Computed values

B2/Ru(0001)
functional: optB88-vdW//rev-vdW-DF2
remark: the same calculation in rev-vdW-DF2 missed its lab check
formation energy (against BH3(g) and H2(g)): -2.15 eV

Rh(cyclo[CH2CHCHCHCHCH])(EtCp) adsorbed on Rh(211)
functional: RPBE//rev-vdW-DF2
remark: the same calculation in rev-vdW-DF2 missed its lab check; a bond is so stretched that an adsorbate may be little more than its pieces; some starts fell apart, so it may be short-lived
formation energy (against Rh(s), CH4(g) and H2(g)): 13.69 eV

Cl interstitial in amorphous In-Ga-O (In:Ga = 1:2), mean across sites, EF at CBM, reservoir ½Cl2
functional: hybrid DFT (HSE06)
remark: a learned potential made the glass; not checked against measurements
formation energy (charge -1): -0.42 eV

CHNH adsorbed at the Ni-terminated (100) face of δ-Ni2Si, with axes b < a < c
functional: optB88-vdW//rev-vdW-DF2
remark: the same calculation in rev-vdW-DF2 missed its lab check
formation energy (against CH4(g), NH3(g) and H2(g)): 1.18 eV

SiH3 adsorbed on Si-terminated tetragonal MoSi2(112) precovered with 4.0 N(CH3)2 per nm², A = 1.24 nm²
functional: optB88-vdW//rev-vdW-DF2
remark: the same calculation in rev-vdW-DF2 missed its lab check on clean surfaces; an adsorbed state may be short-lived
formation energy (against SiH4(g) and H2(g)): -0.36 eV
change in adsorption energy from the clean surface (positive if weaker): 0.45 eV

SiHCH3 adsorbed on Sc/Si-terminated ScSi(010) (axes c < a < b)
functional: rev-vdW-DF2
remark: this method missed its lab check
formation energy (against CH4(g), SiH4(g) and H2(g)): -0.38 eV

V_O defect in the interface region of a-Al2O3 on a-InGaZnO4, at a depth of 1.6 Å in amorphous InGaZnO4 from interface 2, with 2 In and 2 Zn nearest neighbors, EF = E_VBM of a-InGaZnO4, relative to molecular O2
functional: hybrid DFT (HSE06)
remark: one site in one model; includes a wider rearrangement of the stack; not checked against measurements
formation energy (charge +1): 1.35 eV

SiF3/C54-TiSi2(111) (Si-terminated)
functional: optB88-vdW//rev-vdW-DF2
remark: the same calculation in rev-vdW-DF2 missed its lab check
formation energy (against HF(g), SiH4(g) and H2(g)): -4.53 eV

hydrogen interstitial in low-density a-InGaZnO4 with a density of 4.75 g cm⁻³, averaged over 4 sites with the hydroxyl O coordinated by 1 Ga and 1 Zn, EF at the CBM, referenced to ½H2
functional: hybrid DFT (HSE06)
remark: a learned potential made the glass; not checked against measurements
formation energy (charge +1): -0.57 eV

cyclo[CCH(O)CH2CH2CCHCH2CH] adsorbed on Ir(111)
functional: rev-vdW-DF2
remark: this method missed its lab check
formation energy (against H2O(g), CH4(g) and H2(g)): 6.59 eV

an O vacancy near the interface of HfO2/SiO2 on Si(001), 0.9 Å into the amorphous SiO2 from interface 4, the lower (001) face of Si against SiO2, at a site bonded to 2 Si, Fermi level at the VBM of Si, against O2 molecules
functional: DFT (r2SCAN)
remark: one site in one model; not checked against measurements
formation energy (charge +1): 6.50 eV
formation energy (charge 0): 5.39 eV

CH3C(C)CH3 on Al/Co-terminated CoAl(110)
functional: optB88-vdW//rev-vdW-DF2
remark: the same calculation in rev-vdW-DF2 missed its lab check
formation energy (against CH4(g) and H2(g)): 2.77 eV

surface-bound MoH2 on silicon-terminated Mo5Si3(110)
functional: rev-vdW-DF2
remark: this method missed its lab check
formation energy (against Mo(s) and H2(g)): 0.53 eV

Mo(CH3)Cl4/Mo(111)
functional: RPBE//rev-vdW-DF2
remark: the same calculation in rev-vdW-DF2 missed its lab check; some starts fell apart, so it may be short-lived
formation energy (against Mo(s), CH4(g), HCl(g) and H2(g)): -3.99 eV

Ta(NH3)I5 adsorbate on an ε-TaN(10-11) slab with N termination
functional: optB88-vdW//rev-vdW-DF2
remark: the same calculation in rev-vdW-DF2 missed its lab check; some starts fell apart, so it may be short-lived
formation energy (against Ta(s), HI(g), NH3(g) and H2(g)): -8.32 eV

Al(CH3)2 on Al/Sc-terminated Al3Sc(111) with 16.4 preadsorbed Al atoms/nm², A = 1.16 nm²
functional: rev-vdW-DF2
remark: this method missed its lab check on clean surfaces; the surface itself rearranges; the layer rearranges into a lower form than its reference; an adsorbed state may be short-lived
formation energy (against Al(s), CH4(g) and H2(g)): 0.79 eV
change in adsorption energy from the clean surface (positive if weaker): 0.50 eV

cyclo-C(CHCH)CHCHCHCH adsorbed on Ni(111)
functional: optB88-vdW//rev-vdW-DF2
remark: the same calculation in rev-vdW-DF2 missed its lab check
formation energy (against CH4(g) and H2(g)): 6.49 eV

interstitial H2O (molecular or as 2 OH) in a-In-Ga-Zn-O with In:Ga:Zn = 10:1:1, at a site beside a void where it rests at charge 0 as two hydroxyls, with O bonded to In at 2.15 Å, In at 2.17 Å, and O bonded to In at 2.22 Å, In at 2.23 Å, In at 2.25 Å, Fermi level at the conduction band minimum, against water vapour
functional: HSE06 (relaxed in HSE06)
remark: a learned potential made the glass; not checked against measurements, and a related check on crystals missed; without dispersion; one site in one model
formation energy (charge 0): -1.42 eV

H interstitial near the amorphous HfO2/amorphous InGaZnO4 interface, d = 1.0 Å from interface 2 into a-InGaZnO4, bonding: 1 O (q = +1), 1 Hf + 1 In (q = -1), EF = VBM of a-InGaZnO4, reference: molecular H2
functional: HISS
remark: one site in one model; not checked against measurements
formation energy (charge +1): -4.28 eV

near-interfacial Si_i defect in a SiO2/Si3N4 stack, 6.6 Å into the amorphous Si3N4 from interface 2, bonded to 4 N at charge +4, bonded to 1 H + 2 N + 1 Si at charge -2, Fermi level at the VBM of amorphous Si3N4, against Si
functional: HISS
remark: one site in one model; includes a wider rearrangement of the stack; not converged with the cell's size; not checked against measurements
formation energy (charge -1): 4.26 eV

Mo/N-terminated β-Mo2N(001) with adsorbed CH3CHC
functional: RPBE//rev-vdW-DF2
remark: the same calculation in rev-vdW-DF2 missed its lab check
formation energy (against CH4(g) and H2(g)): 2.80 eV

surface-bound CH2CN(CH2)CH2 on silicon-terminated NiSi2(111)
functional: RPBE//rev-vdW-DF2
remark: the same calculation in rev-vdW-DF2 missed its lab check
formation energy (against CH4(g), NH3(g) and H2(g)): 5.98 eV

O interstitial in amorphous In-Zn-O (In:Zn = 2:1), at a site where it rests at charge 0 as a peroxide ion, with O bonded to In at 2.07 Å, In at 2.37 Å, and O bonded to Zn at 2.02 Å, In at 2.26 Å, In at 2.28 Å, Fermi level at the conduction band minimum, against ½O2
functional: hybrid DFT (HSE06)
remark: a learned potential made the glass; not checked against measurements, and a related check on crystals missed; one site in one model
formation energy (charge 0): 1.04 eV

O_i in a-In-Ga-Zn-O (In:Ga:Zn = 1:1:2), at a site where it rests at charge 0 as a peroxide ion, with O bonded to Ga at 1.90 Å, In at 2.47 Å, and O bonded to Ga at 1.89 Å, Zn at 2.03 Å, Fermi level at the conduction band minimum, against ½O2
functional: DFT (r2SCAN)
remark: a learned potential made the glass; not checked against measurements, and a related check on crystals missed; one site in one model
formation energy (charge 0): 0.78 eV

Ru(PF3)3 adsorbed at the Ru/Si-terminated (110) face of CsCl-type RuSi
functional: optB88-vdW//rev-vdW-DF2
remark: the same calculation in rev-vdW-DF2 missed its lab check
formation energy (against Ru(s), HF(g), PH3(g) and H2(g)): -8.00 eV

single N-for-O substitution in an amorphous oxide with cation composition In:Ga:Zn = 3:2:1, site: O, original coordination: 2 Ga (1.85, 1.97 Å) + 2 In (2.25, 2.63 Å), Fermi level: CBM, reference states: ½N2 and ½O2
functional: DFT (r2SCAN)
remark: a learned potential made the glass; not checked against measurements, and a related check on crystals missed; one site in one model
formation energy (charge +1): 5.79 eV

W(CH3)3 adsorbed on W(110)
functional: optB88-vdW//rev-vdW-DF2
remark: the same calculation in rev-vdW-DF2 missed its lab check
formation energy (against W(s), CH4(g) and H2(g)): 1.53 eV

O interstitial near the amorphous HfO2/amorphous In3GaZn2O8 interface, 5.8 Å into the amorphous In3GaZn2O8 from interface 2, bonded to 1 O at charge +2, bonded to 1 Ga + 2 In + 1 Zn at charge -2, Fermi level at the VBM of amorphous In3GaZn2O8, against O2 molecules
functional: hybrid DFT (HSE06)
remark: one site in one model; includes a wider rearrangement of the stack; the defect moves or rebonds away from this site; not converged with the cell's size; not checked against measurements
formation energy (charge +2): -1.04 eV

O vacancy near the SiO2/4H-SiC(11-20) interface, 2.0 Å into the amorphous SiO2 from interface 1, at a site bonded to 2 Si, Fermi level at the VBM of 4H-SiC, against O2 molecules
functional: HISS
remark: one site in one model; not checked against measurements
formation energy (charge +2): 5.41 eV
formation energy (charge +1): 5.56 eV
formation energy (charge 0): 5.75 eV

BN on Al/Ir-terminated IrAl(110)
functional: RPBE//rev-vdW-DF2
remark: the same calculation in rev-vdW-DF2 missed its lab check
formation energy (against BH3(g), NH3(g) and H2(g)): -0.11 eV

single F-for-O substitution in an amorphous oxide with cation composition In:Ga:Zn = 2:3:1, host O site with Ga/Zn/Zn/In neighbours originally at 1.91/1.95/1.98/2.20 Å, EF at CB minimum, w.r.t. ½F2 and ½O2
functional: DFT (r2SCAN)
remark: a learned potential made the glass; not checked against measurements; one site in one model; a lower form of another sort isn't counted
formation energy (charge +1): -0.05 eV

CHNH2 adsorbed at the (011) face of PtSi with Si termination (axis convention b < a < c)
functional: r2SCAN+rVV10//rev-vdW-DF2
remark: the same calculation in rev-vdW-DF2 missed its lab check
formation energy (against CH4(g), NH3(g) and H2(g)): 1.00 eV